r2SCAN+rVV10 gives VPt2Se6 in C2/m (remark: doubtful: the cell's symmetry or starting geometry may have kept it from a lower structure) a density of states within about 0.2 eV of the Fermi level of 0.344 states/eV per atom, a spin polarisation near the Fermi level of 45.83 % and a largest spin moment on one atom of 1.697 μB.

In the lab, the (111) surface of Ni (Fm-3m) shows a work function of 5.35 eV (fcc, single crystal, (111) face, photoemission). PBE predicts that a (111)-oriented surface of Ni (nickel) in Fm-3m (6.1 Å film) has a work function of 5.03 eV.

LDA predicts that a free-standing 2D crystal of Fe4Se3S (remark: doubtful) has a work function of 4.57 eV.

RPBE gives a (110)-oriented AlCuCoTi surface in P4mm (7.9 Å film) a surface energy of 1.66 J/m2.

PBE predicts that the (010) surface of CoAuC2Se2 in Pc (16.9 Å film) has a mean distance to the nearest neighbour of 1.965 Å, a distance between the film's outermost nuclei of 15.58 Å and a shortest distance between two atoms of 1.850 Å.

PBE predicts that a (11-20)-oriented AlBN2 surface in P3m1 (4.3 Å film) has an ionization energy of 4.92 eV.

PBE+U predicts that CdFeO2 in I4122 has a density of states within about 0.4 eV of the Fermi level of 0.105 states/eV per atom, a spin polarisation near the Fermi level of 60.48 % and a largest spin moment on one atom of 3.752 μB.

r2SCAN0 predicts that a (110)-oriented zinc-blende aluminum monophosphide surface in F-43m (11.6 Å film) has an ionization energy of 6.80 eV.

RPBE predicts that a neutral native Ti interstitial in CoTiGe2Si2 in R3m (24-atom cell) has a density of states within about 0.4 eV of the Fermi level of 0.479 states/eV per atom.

rSCAN gives TaNb3Mo2 in P-3m1 a theoretical band gap of 0.00 eV.

Experimentally, Si0.5Ge0.5 (alloy, amorphous) has an optical gap of 1.45 eV (film, hydrogenated a-Si,Ge:H, about 50 at.% Ge, glow discharge, Tauc plot). PBEsol predicts that zinc-blende SiGe has a theoretical band gap of 0.47 eV.

BLYP+D3 gives InSrAs in P3m1 a bulk modulus of 35 GPa.

PBEsol predicts that InScYN3 in C2/m has a shortest distance between two atoms of 2.210 Å.

PBEsol predicts that Sb substituting for Sn in Ti2CSn MAX phase in P63/mmc (under +1.6% of biaxial strain in the (0001) plane (on the ordered crystal's own axes), 1 in 8) (remark: doubtful) has a substitution energy of 0.10 eV.

LDA gives a (010)-oriented AlIn3As4 surface in Cm (8.4 Å film) an electron affinity of 4.17 eV.

HSE06 predicts that a free-standing 2D crystal of Sn2HfSSe5 has an electron affinity of 5.32 eV.

vdW-DF-cx gives Se substituting for P (next to 4 Al) in GaAl4P5 in I-4 (20% Se) a theoretical widest gap near the Fermi level of 1.758 eV and a theoretical gap between filled and empty levels of 0.000 eV.

WC gives a (11-20)-oriented CuPt-ordered AlGaAs2 surface in R3m (4.1 Å film) an ionization energy of 5.37 eV.

Measurements on bulk MgSe (zinc blende, F-43m) find a band gap of 4.05 eV (300 K). PBE predicts that a (001)-oriented rock-salt magnesium selenide surface in Fm-3m (10.9 Å film) has a theoretical band gap of 2.06 eV.

PBEsol gives a neutral vacant Si site in ZnSiO3 (zinc metasilicate) in C2/m (30-atom cell) (remark: doubtful: the moment doesn't fit the electron count, so bands are partly filled on this k-mesh) a net spin moment of the cell of 2.611 μB and a largest spin moment on one atom of 0.451 μB.

PBE+D3(BJ) predicts that GeSiO4 in Pmn21 has a theoretical smallest direct gap of 2.896 eV.

PBE gives GeSnSi2O8 in Pmmm a mean distance from Sn to its 6 nearest neighbours of 2.007 Å.

PBE gives CdPbTeSO6 in Pm a hole mass (harmonic mean over directions) of 1.265 m_e.

PBEsol predicts that Hf2TiNb2C2N3 in Imm2 has a volume of 10.9 Å³/atom.